Compound, Case, Theory, Remark, Result
surface-hydroxylated m-HfO2(-111) (2.3 OH_t and 2.3 OH_br per nm²), "Hf atom (in H2HfO2; bonded to 2 O, and to 2 O of the surface) of the adsorbed product of the step O-H* + O-Hf(OH)3* → (O)2Hf(OH)2* + H2O (earlier: HfCl4 binds at O-H and loses Cl as HCl, then H2O replaces the grafted group's Cl with OH, releasing HCl (three times)), coverage 0.76 per nm²", r2SCAN ΔSCF on r2SCAN+rVV10 geometries, not checked against measurements; the product may have lower forms; less sure for a transition metal in a compound, "Hf 4f7/2 BE shift from Hf with 4 bonded Cl neighbors in HfCl4 vapor -2.65 eV; Hf 4f7/2 CLS in the initial-state approximation, relative to Hf bonded to 4 Cl in an isolated HfCl4 molecule -1.90 eV; final-state effect on the Hf 4f7/2 core-electron binding energy shift from Hf bonded to 4 Cl in gaseous HfCl4 -0.75 eV"
gaseous Ti(C5Me5)(C7H15N2)(Me)2 (C7H15N2 has SMILES CCN=C[N-]C(C)(C)C), "from the crystal with space group P21/c, 4 formula units per primitive cell, hypothetical packing copied from the Zr analogue, an ordered model of a disordered crystal", r2SCAN on an unrelaxed geometry taken from a crystal, -, energy of the S = 1 state relative to the S = 0 state 192 kJ/mol